Calculated properties

| Crystal | Symmetry | System | Functional | Result |
|---|---|---|---|---|
| Lu₆WO₁₂(0001) surface | R3̄ | - | r²SCAN | ionisation energy 6.11 eV |
| V4SiSb2 | I4/mcm | - | GGA-PBEsol | volume per atom 15.7 Å^3/atom |
| NaBa₄B₃N₆ | Im3̄m | - | r2SCAN+rVV10 | shear modulus G 33 GPa; modulus of elasticity 85 GPa |
| IrPd₁₄Ge₅Te₆(001) surface | Cm | slab: large | the study of adsorption in BEEF-vdW (on RPBE's structures) | σ_BEEF-vdW(ΔE_ads(H)) 0.09 eV; σ_BEEF-vdW(ΔE_ads(S)) 0.17 eV; BEEF-vdW ensemble uncertainty in the adsorption energy difference between H and S 0.21 eV |